Task: estimate the r2SCAN molecular dynamics result for the recoil ejection of SiF from the surface of hydrogen-terminated silicon (100)-(2×1) with singly capped dimer atoms and 0.8 × 10¹⁴ cm⁻² of fluorine in place of hydrogen (single 8.685 eV recoil event, entire SiF fragment knocked perpendicularly away from the surface, initially held by 3 Si–Si bonds with its Si atom 1.51 Å lower than the highest atom, lateral cell area 1.18 nm², 0 K).
Answer: largest displacement in the slab (as the SiF comes clear) 1.06 Å

Q: What does r2SCAN molecular dynamics give for the recoil ejection of SiCl from the surface of Cl-terminated Si₀.₅Ge₀.₅(100)-(2×1) (one Cl per dimer atom) (kick along the outward normal to the group SiCl as a whole, which has 1 Si-Si and 2 Si-Ge bonds to the surface and whose Si lies 2.05 Å below the highest atom, 1.22 nm² cell at 0 K, one trajectory after a recoil of 7.958 eV)?
A: The largest displacement in the slab (as the SiCl comes clear) is 1.03 Å.

Task: estimate the r2SCAN molecular dynamics result for the recoil ejection of O(CH3) from the surface of α-cristobalite SiO2(101) with 4.9 OCH3 per nm² (kick along the outward normal to the group O(CH3) as a whole, which has 1 O-Si bond to the surface and whose O lies 1.83 Å below the highest atom, 1.63 nm² cell at 0 K, one trajectory after a recoil of 7.224 eV).
Answer: largest displacement in the slab (as the O(CH3) comes clear) 0.65 Å

Task: estimate the r2SCAN molecular dynamics result for the recoil ejection of OH from the surface of hydroxylated monoclinic HfO2(001), with 7.6 bridging OH per nm² (7.952 eV center-of-mass recoil of OH along the outward normal, with its O atom 0.51 Å below the highest atom and 2 O-Hf bonds to the substrate, cell area 1.06 nm², T = 0 K, one trajectory).
Answer: largest displacement in the slab (as the OH comes clear) 0.48 Å